zircon-type hafnium(IV) silicate, Si(Hf)–Si(Hf) complex, q = +2, S = 1, approximate C1 symmetry / HSE06 hybrid DFT / net spin on all the Hf atoms -0.02 electrons / net spin on all the O atoms 2.03 electrons / net spin on all the Si atoms -0.01 electrons
wurtzite aluminium nitride, Si(Al)–Ge(Al) complex, charge -1, spin 1/2, about Cs symmetry, nucleus: Al with 4 N at 1.83 to 1.95 Å, 3.24 Å from the atom with the most spin, mean of 2 alike / r2SCAN on HSE06 geometries (remark: this charge is never the stable one) / quadrupole coupling eQVzz/h of ²⁷Al 3.46 MHz / net spin on the atom (in its Voronoi cell) 0.005 electrons
Mg-W codoped zincblende GaN with 37.5% and 12.5% of the cations replaced, respectively, σ = 0, single SQS configuration, Ga24Mg18W6N48 / DFT-LDA (remark: not checked against measurements) / lattice constant a 4.576 Å
gaseous Mo(NtBu)(NMe2), name: (tert-butylimido)(dimethylamido)molybdenum / binary-encounter-Bethe (BEB) theory on Hartree-Fock orbitals with an ωB97M-V threshold (remark: not checked against measurements) / total electron-impact ionization cross section at 8 eV 0.208 Å² / total electron-impact ionization cross section at 10 eV 0.868 Å² / total electron-impact ionization cross section at 12 eV 1.84 Å²
adsorbate-free Pt(111) surface, ordered monolayer of the amine C10H6F17N (R-NH2 → RNH2*, R = 1H,1H,2H,2H-perfluorodecyl), surface density 3.75 molecules per nm², 1 in each cell / rev-vdW-DF2 (remark: this kind of calculation missed its lab check; such tilts were far too large) / tilt of the tails from the surface normal 29 degrees
4H-carborundum, F(C)–C(Si) complex, on a hexagonal Si lattice site and a quasi-cubic C lattice site, total spin moment 0 μB in the +1 charge state and 1 μB in the 0 charge state / DD-r2SCAN (remark: may be a broken-symmetry spin state; the carrier changes its orbital on the way; one vibration describes it poorly; from an extrapolated curve; such barriers missed their lab check, and real ones can be far lower) / classical capture barrier from the configuration-coordinate curves (hole capture at charge 0) 0.57 eV
reaction Cu(hfac)2(g) + 2 Zn(C2H5)2(g) → Cu(s) + 2 Zn(C2H5)(hfac)(g) + C2H4(g) + C2H6(g), hfac: hexafluoroacetylacetonate / RPBE//rev-vdW-DF2 (remark: this method missed its lab check, putting depositions too far uphill) / electronic reaction energy -2.22 eV / reaction free energy with each gas at 1 bar (200 °C) -2.97 eV / reaction free energy with each gas at 1 bar (300 °C) -3.13 eV / reaction free energy with each gas at 1 bar (400 °C) -3.28 eV
surface reaction RhCl(CO)* → RhCl* + CO* on the (011) face of MnP-type RhSi (lattice axes ordered b < a < c) with Si termination and 15.2 preadsorbed Si per nm², cell cross-section 1.58 nm^2 / optB88-vdW//rev-vdW-DF2 (remark: this method puts whole depositions too far uphill; an adsorbed state may be short-lived; the surface itself rearranges) / reaction energy (each species adsorbed separately) 0.28 eV
reaction AlH(hfac)* → AlH* + hfac* on Al/Cu-terminated θ-CuAl2(101), hfac: hexafluoroacetylacetonate / RPBE//rev-vdW-DF2 (remark: the saddle has no imaginary mode on a rigid slab) / activation barrier from the adsorbed reactant 1.34 eV
dititanium nitride [P4_2/mnm], (100) cleavage, anti-rutile-type structure, cut between atomic planes 0.46 Å apart, with Ti outermost on both sides / r2SCAN meta-GGA / density of broken bonds 13.4 per nm² / longitudinal elastic stiffness along the plane's normal 304 GPa
*Ti(CH3)Cl3 + *AlH3 → *Ti(CH3)Cl2 + *AlH3Cl on Al-terminated Al3Ti(110) / optB88-vdW//rev-vdW-DF2 (remark: the same calculation in rev-vdW-DF2 missed its lab check) / activation barrier from the separately adsorbed reactants 0.69 eV
amorphous InGaZnO4 (a-InGaZnO4), Zn atom (bonded to 4 O; 3.65 Å from the defect) at an O vacancy holding one H (charge -1; as H on metal; the missing O was bonded to 2 Ga and 1 Zn; nearest metals Ga at 1.5 Å, Ga at 1.5 Å, Zn at 2.0 Å, Zn at 3.8 Å and In at 3.8 Å) / HSE06 on r2SCAN geometries (remark: such values missed their lab check; a learned potential made the glass; metals trap two of the electrons, and in HSE06 such forms are almost never as stable as charge +1) / quadrupole coupling C_Q of ⁶⁷Zn -12.9 MHz
amorphous In-Ga-Zn oxide (In:Ga:Zn = 3:2:1), O atom (neighbours Ga at 1.82 Å (which has 4 O), In at 2.11 Å (6 O), In at 2.22 Å (6 O)), defect-free, quenched sample 7 / r2SCAN meta-GGA (remark: not checked against measurements; a learned potential made the glass) / initial-state O 1s binding-energy shift (relative to its element's mean in the defect-free film) 0.08 eV
Aurivillius-phase strontium bismuth tantalum oxide [Cmc2_1], As(O) center, substitutional site 8b, coordination number 1 with Ta ligands, mean bond length at the site 1.89 Å / HSE06 hybrid DFT (remark: this charge state isn't settled) / distance from the As atom to its nearest neighbour, O (charge +7) 1.67 Å / displacement of the As atom from the lattice site (charge +7) 1.67 Å / distance from the As atom to its nearest neighbour, O (charge +3) 1.77 Å / displacement of the As atom from the lattice site (charge +3) 1.26 Å / distance from the As atom to its nearest neighbour, Ta (charge -1) 2.50 Å / displacement of the As atom from the lattice site (charge -1) 0.75 Å
a single W adatom on Si(100)-(2×1), with one OH and one H on each dimer, and every OH on the same side of the row, including any reaction with the surface / rev-vdW-DF2 (remark: the same calculation in r2SCAN+rVV10 missed its lab check; may include a change of the surface itself; an atom lies within the surface; it reacts with the surface, and a lower structure may well be missing) / binding energy against the free atom (positive if bound) 5.48 eV
the gas-phase dissociation Pt(MeCp)Me2(NH2)⁺ → PtMe2(NH2) + MeCp⁺ / ωB97M-V//ωB97X-D3(BJ) (remark: not checked against measurements; a ground state's spin is unsure) / dissociation energy at 0 K 3.72 eV
intermediate in the gas-phase exchange of ligands between HfCl4 and BBr3 to give HfBrCl3 and BBr2Cl, S = 0, new bonds formed and old bonds not yet broken / ωB97X-D3(BJ) / Hf-Cl distance (bond that the reaction breaks) 2.69 Å / Hf-Cl Mayer bond order (bond that the reaction breaks) 0.42 / B-Br distance (bond that the reaction breaks) 2.05 Å / B-Br Mayer bond order (bond that the reaction breaks) 0.94 / Hf-Br distance (bond that the reaction forms) 2.79 Å / Hf-Br Mayer bond order (bond that the reaction forms) 0.46
inward migration of N at the Si-terminated t-WSi2(112) surface, 4.8 nitrogen adatoms per square nanometer (4 per cell), all left on the surface but the most weakly bound, which moves from its best surface site to its best buried site no deeper than 2.15 Å / r2SCAN+rVV10 + harmonic transition-state theory on rescaled rev-vdW-DF2 geometries and vibrations (remark: not checked against measurements; the saddle leads to a state with a displaced host atom) / log10 of the rate constant in s⁻¹ (200 °C) -8.8 / log10 of the rate constant in s⁻¹ (300 °C) -5.0 / log10 of the rate constant in s⁻¹ (400 °C) -2.3
gaseous TeH(OSiMe3), name: hydrido(trimethylsiloxo)tellurium / binary-encounter-Bethe (BEB) theory on G0W0 levels//ωB97X-D3(BJ) (remark: not checked against measurements) / total electron-impact ionization cross section at 10 eV 0.512 Å² / total electron-impact ionization cross section at 12 eV 1.42 Å² / total electron-impact ionization cross section at 15 eV 3.70 Å² / total electron-impact ionization cross section at 20 eV 8.50 Å² / total electron-impact ionization cross section at 30 eV 14.9 Å² / total electron-impact ionization cross section at 50 eV 19.6 Å²
Pca2₁ ZrO2 with 6.25% Er on cation sites, compensated by vacancies on 1.56% of O sites, uniform cation-plane-crossing switching path through Pbcm (oxygen crosses), (001) film, ε_biax = +2%, one quasirandom Zr30Er2O63 cell / r2SCAN+rVV10 / mean travel of the anions relative to the cations 0.746 Å / effective charge of an anion over its travel -2.07 e
a-SiO2 surface with 4.1 Si-CH3 moieties per nm², one impact of a neutral 25 eV Ar atom, incident along the surface normal, impact point 0.1 Å from the centre of the widest gap among the topmost atoms, path 1.83 Å from O at 1.7 Å below the top and 1.53 Å from O at 2.5 Å below the top, substrate at 0 K, depths relative to the highest host atom, positive downward / r2SCAN molecular dynamics (remark: the total energy wasn't well conserved; one trajectory, not a mean; a learned potential made the glass) / kinetic energy of the projectile (at 38.8 fs) 14.05 eV / kinetic energy of the projectile (at 44.8 fs) 7.23 eV / kinetic energy of the projectile (at 127.3 fs) 4.14 eV / kinetic energy of the projectile (at 286.3 fs) 1.65 eV / kinetic energy of the projectile (at 467.8 fs) 1.70 eV / kinetic energy of the projectile (at 637.3 fs) 1.23 eV
nickel [Fm-3m], [100] tensile deformation with full transverse and shear relaxation / DFT (PBEsol) / Young's modulus (at small strain) 187 GPa
NiCl2(10-14) surface, ligand transfer Cl* + HBr → Br* + HCl, which hands Br to a top Ni atom (originally bonded to 5 Cl), 1.44 nm^2 surface supercell / rev-vdW-DF2//r2SCAN+rVV10 (remark: not checked against measurements; includes a rearrangement after desorption) / desorption energy of the gaseous product -0.79 eV
aqueous cleavage of the Si-O bond of Si(OPO(OH)2)(OSiH3)2-OSiH3 (a cluster model of SiO2) by H3PO4, microsolvated by 3 extra waters, 1 mol/L etchant, associative route / LC-ωPBE-D3(BJ)/SMD//B3LYP-D4 (remark: this method missed its lab check) / Gibbs energy of the reactant complex relative to the separated reactants (25 °C) -13.4 kJ/mol
O-site C with added H close to the a-HfO2/a-InGaZnO4 interface, 3.1 Å into the a-InGaZnO4 from interface 1 / TASK (remark: one site in one model; the glass itself may hold the carrier; the passivant doesn't stay bonded at the defect; includes a wider rearrangement of the stack; its depth differs with its charge; the same calculation in HSE06 missed its lab check) / transition level above valence band of amorphous InGaZnO4 (+3/-1) 2.16 eV
hydrogenated amorphous silicon carbide (SiC:H) with 42% H (modelled as Si40C44H60), reaction Si-C + HCl → Si-Cl + H-C of one molecule with one Si-C bond, at one 1.95 Å bond picked as typical, with the attacked Si bonded to 1 H and 3 C, and the leaving C to 4 Si at angles of 108°, 109° and 110° to the bond / rev-vdW-DF2 on r2SCAN+rVV10 geometries (remark: not checked against measurements; the glass is a bond-switching model) / energy of the molecule beside the bond before it reacts (relative to the free gas and the empty glass) 0.79 eV
InP [F-43m], Si on P's site at the P core of the Lomer edge dislocation, Burgers vector 1/2⟨110⟩, line along ⟨110⟩, glide plane (001), core structure: 5/7 ring, one defect per 16.7 Å of line / HSE06 on r2SCAN geometries (remark: not checked against measurements; the crystal between the cell's cores is strongly sheared) / most stable charge state (at the core, Fermi level at mid-gap) -1 e / most stable charge state (in the bulk, Fermi level at mid-gap) -1 e / transition level above the bulk valence band (0/-1, in the bulk) 0.14 eV
BiSbTe3 [P2/m], In on Sb's site, an ordered alloy / r2SCAN+rVV10 / Bader charge of the In atom (defect charge 0) 0.85 e
AlSc [Pm-3m], B bound to the Al vacancy, B coordinated by 8 Sc and 6 Al / r2SCAN meta-GGA (remark: rough, from a coarse k-mesh) / relaxation volume -11.2 Å³
a-InGaO (In:Ga = 2:1), O atom (bonded to 2 In and 1 Ga; 3.04 Å from the defect) at an O vacancy holding one H (charge -1; as H on metal; the missing O was bonded to 1 In and 2 Ga; nearest metals Ga at 1.8 Å, Ga at 2.0 Å, In at 2.4 Å, Ga at 2.8 Å and In at 3.1 Å) / LAK on r2SCAN geometries (remark: such values missed their lab check; a learned potential made the glass; it may ionize in a larger cell; metals trap two of the electrons, and in HSE06 such forms are almost never as stable as charge +1; the sign means little, as η is near 1) / quadrupole coupling C_Q of ¹⁷O 4.69 MHz
one Sc adatom on unsupported monolayer graphene bearing a divacancy in the 555-777 configuration / r2SCAN+rVV10 (remark: this method missed its lab check) / binding energy (at its deepest site, against the free atom, positive if bound) 3.86 eV / energy relative to the free atom (at the transition state for passing through) 1.23 eV / energy relative to bulk Sc (at its deepest site) 0.34 eV / energy relative to bulk Sc (at the transition state for passing through) 5.43 eV / energy relative to an adatom on the pristine sheet (at its deepest site) -2.30 eV / energy relative to an adatom on the pristine sheet (at the transition state for passing through) 2.79 eV
first TS of Si-N bond scission by the HF2⁻ ion in aqueous solution (Si(NH2)3-NH2 cluster model of silicon nitride), no further explicit waters, etchant at 1 mol/L, associative path; at this point: Si-F forms / B3LYP-D4/C-PCM / Si-N distance (bond to the leaving group) 1.736 Å / magnitude of the imaginary frequency 176 cm-1 / Si-F distance (forming bond) 2.419 Å / angle between the forming bond and the bond to the leaving group 178 degrees